First-principles data

Within r²SCAN, the (101) surface plane of O$_{7}$PbTi$_{3}$ (P2$_{1}$/m) (outermost layer O, subsurface Ti, from the bulk band edges) is found to have an ionization potential (IP) of 6.34 eV.

A dilute As solute in SnGe3 (P-4m2) was studied in r²SCAN (remark: it replaces Ge; with a chemical potential of 0.0 eV for the replaced atom), where its impurity solution energy relative to its pure element equals 0.28 eV.

The nitrogen-zinc pair (N$_\text{P}$–Zn$_\text{In}$) in cubic InP (F-43m) was studied in HSE06 (remark: shallow levels aren't counted), where its only stable defect charge equals -1 e.

The (001) surface plane of CdSe$_{5}$Zn$_{4}$ (I-4m2) (outermost layer half a layer of Zn, subsurface Se and Cd, from the bulk band edges) was studied in r²SCAN, where its E$_{vac}$ − E$_{CBM}$ equals 3.97 eV.

Within r²SCAN+rVV10, the (010) surface plane of Mg$_{2}$SeTe (Cm) (outermost layer Mg2SeTe, subsurface Mg2SeTe) is found to have a surface energy σ of 0.52 J/m2.

Within PBE0, the chlorine-magnesium pair (Cl$_\text{O}$–Mg$_\text{Ga}$) in beta-Ga$_{2}$O$_{3}$ is found to have an E(+/0) - E$_{VBM}$ of 0.87 eV.

Within r²SCAN with HSE06 band edges, oxygen at the phosphorus position in Al$_{4}$GaP$_{5}$ (Imm2) (Wyckoff 4d, x = 0, y = 0.1, z = 0.75) is found to have an unpaired-electron count n$_{unp}$ at a net charge of +1 of 0.00, an unpaired-electron count n$_{unp}$ at a net charge of 0 of 1 and an unpaired-electron count n$_{unp}$ at a net charge of -1 of 0.00.

A palladium interstitial in beta-N$_{4}$Si$_{3}$ was studied in r²SCAN with HSE06 band edges, where its unpaired-electron count n$_{unp}$ at a net charge of +2 equals 2, its unpaired-electron count n$_{unp}$ at a net charge of +1 equals 1, its unpaired-electron count n$_{unp}$ at a net charge of 0 equals 0.00, its unpaired-electron count n$_{unp}$ at a net charge of -1 equals 1 and its unpaired-electron count n$_{unp}$ at a net charge of -2 equals 0.00.

Within HSE06, zirconium hopping between interstitial positions in hexagonal La$_{2}$O$_{3}$ (P-3m1) (q=+4) is found to have a migration energy barrier E$_{m}$ parallel to the (0 0 1) plane of 1.29 eV.

Within r²SCAN, the (110) surface of Ti4NbBi4 (I4/m) (ending in Bi over Ti) is found to have a WF of 4.20 eV.

Within r²SCAN+rVV10, the (110) surface plane of Pa$_{3}$Sb$_{4}$ (I-43d) (outermost layer Pa, subsurface Sb and, on the other side, outermost layer Sb, subsurface Pa) is found to have an average surface energy of the two slab faces of 1.27 J/m2 and a tensile surface stress averaged over both faces and all in-plane directions of 0.3 N/m.

Within r²SCAN, a dilute solid solution of antimony in TeZr$_{3}$ (I-4) (remark: it replaces Te; with a chemical potential of -2.31 eV for the replaced atom) is found to have an impurity solution energy relative to its pure element of -2.33 eV.